Calculated properties

According to DFT (r2SCAN), Ge1 Nb2 Ti1 (space group Cmcm) has a volume per atom of 16.7 Å³/atom.
At the DFT (PBEsol) level, Cr4 Mg1 Mo1 (space group F4̄3m) shows a volume per atom of 12.9 Å³/atom.
According to DFT (r2SCAN), Hf₂Si (dihafnium silicide) (space group P6̄2m) has an average DOS within approximately ±0.2 eV of the Fermi level of 0.376 states/eV per atom, a Hill-averaged shear modulus G_H of 91.33 GPa, a Hill Young's modulus E_H of 226.5 GPa, a ΔE relative to I4/mcm of 76.48 meV/atom, a polycrystalline Poisson's ratio ν (Hill average) of 0.240 and a longitudinal wave velocity of the polycrystalline aggregate of 4.862 km/s.
According to EAM (force field), Zr2Al3 (space group Fdd2) (-3% biaxial strain in the (001) plane, other dimensions held) (remark: doubtful: it relaxed to a cell whose proportions differ from the given one's by over 8%) has a strain energy of 21.99 meV/atom and a mean in-plane normal stress in the tension-positive convention of -6.287 GPa.
At the hybrid DFT (HSE06) level, C2 Nb3 P2 Sc1 (space group P3m1) (uniaxial strain ε = +1% along [11̄00]) shows an average DOS within approximately ±0.2 eV of the Fermi level of 0.187 states/eV per atom, a strain energy of 1.101 meV/atom and a uniaxial stress (tension positive) of 2.742 GPa.
At the AM05 level, Al3 Co1 Ni2 (space group P3m1) shows a net spin moment of 0.24 μB per atom.
At the DFT-LDA level, Al4 Co1 Ni2 Ta1 (space group P4/mmm) shows an average DOS within approximately ±0.2 eV of the Fermi level of 0.498 states/eV per atom, a spin polarization ratio near the Fermi energy of 2.33 % and a largest local spin magnetic moment μ_spin of 0.469 Bohr magnetons.
At the TASK level, beta-acetonitrile (C2H3N) (space group Cmc21) shows a calculated lowest direct band-gap energy E_dir of 8.095 eV.
At the DFT (PBEsol) level, S1 Se5 Sn6 (space group P6̄2m) (lattice parameters set to Pb₆Se₅S values) shows an average DOS within approximately ±0.4 eV of the Fermi level of 0.185 states/eV per atom.
At the hybrid DFT (HSE06) level, Al1 Cd4 O7 Sc1 (space group P6₃/mmc) shows a calculated bandgap of 1.74 eV.
At the PET-MAD-S 1.6 (machine-learned potential) level, Cs1 I3 Ta1 (space group P6₃/mmc) shows a formation energy from the elements of -0.85 eV/atom.
According to MACE-MPA-0 (machine-learned potential), InAl4P4As (space group I-4) (on the lattice of GaAl4P4As) has a bulk modulus K of 107 GPa.
According to r2SCAN+SOC, Bi2 Sb1 Zr3 (space group Cmcm) (remark: doubtful: it includes the strain energy of another functional's geometry) has a formation energy from the elements of -0.59 eV/atom.
At the hybrid DFT (HSE06) level, Ga1 Ge2 Ru3 (space group P6/mmm) (P6/mmm-ordered, unlike-pair fraction 60%) shows a calculated bandgap of 0.00 eV.
According to DFT (r2SCAN), As4 Ca1 Mg5 (space group P3̄m1) (-1% isotropic strain within the (0001) plane) has an electron effective mass of 0.38 m_0.
According to DFT-LDA, Sc2IrAgAl4 (space group Amm2) has an average DOS within approximately ±0.2 eV of the Fermi level of 0.456 states/eV per atom.
According to mBJ, SiSn (space group P63mc) (+2% biaxial strain in the (0001) plane) has a calculated lowest direct band-gap energy E_dir of 0.428 eV.
According to hybrid DFT (HSE06), N2 Pb1 Si1 Zr4 (space group P2/m) (lattice parameters set to Ti₄PbSiN₂ values) has an average DOS within approximately ±0.2 eV of the Fermi level of 0.321 states/eV per atom.
According to SG4, Au2 Pd1 (space group C2/m) has an average DOS within approximately ±0.2 eV of the Fermi level of 0.386 states/eV per atom.
At the hybrid DFT (HSE06) level, Zn4SSe2Te (space group I-42m) shows a volume per atom of 23.6 Å³/atom.
At the DFT-LDA level, Sc3CoAg2 (space group Cmmm) (+2.4% biaxial strain in the (001) plane, other dimensions held) shows an average DOS within approximately ±0.4 eV of the Fermi level of 0.796 states/eV per atom, a strain energy of 14.30 meV/atom and a mean in-plane normal stress in the tension-positive convention of 5.318 GPa.
According to DFT-LDA, Sc2InGa2N5 (space group R3m) (at 6 GPa) has a calculated bandgap of 0.69 eV.
At the SCAN+rVV10 level, CuAl2-type AgIn₂ (uniaxial strain ε = -0.75% along [001]) shows an average DOS within approximately ±0.2 eV of the Fermi level of 0.385 states/eV per atom.
At the DFT (PBEsol) level, Br6 Ga1 Sc1 (space group Fm3̄m) shows a bulk modulus K of 37 GPa.
At the SevenNet-l3i5+D3(BJ) (machine-learned potential) level, Cs3 F6 Ga1 (space group I4/mmm) shows a C11 of 38.38 GPa, a C12 of 6.80 GPa, a C13 of 24.13 GPa, a C33 of 65.82 GPa and a C44 of 7.35 GPa.
According to DFT (PBEsol), C₂H₈Cl₂N₄S₂Zn (space group P1̄) has a calculated bandgap of 3.77 eV.
At the hybrid DFT (HSE06) level, Ba2 Br1 Ga1 O3 (space group P4/nmm) (at p = 6 GPa) (remark: doubtful) shows a direction-averaged hole mass m_h (harmonic mean) of 2.282 m_0.
According to hybrid DFT (HSE06), Cl6 Ga1 Ru1 (space group R3̄) (+3% isotropic strain within the (0001) plane) has a net spin moment of 0.12 μB per atom.
At the optB88-vdW level, Ir1 K1 Se2 (space group R3̄m) shows an electron effective mass of 0.34 m_0.
At the hybrid DFT (HSE06) level, Ba2 O4 Ta1 (space group I4/mmm) (remark: without LO-TO splitting) shows a highest optical phonon frequency at Γ of 555 cm-1.
At the DFT (r2SCAN) level, ordered Ba₀.₅Sr₀.₅In (space group R3m) shows a density of 4.802 g cm⁻³, a mean NN distance of 3.235 Å, a lattice parameter a of 5.140 Å, a c-axis lattice parameter of 20.61 Å and an avg. NN distance at the In site (3 neighbors) of 3.114 Å.
According to hybrid DFT (HSE06), Ag3 Nb2 Pt1 (space group Pmm2) has an average DOS within approximately ±0.2 eV of the Fermi level of 0.322 states/eV per atom.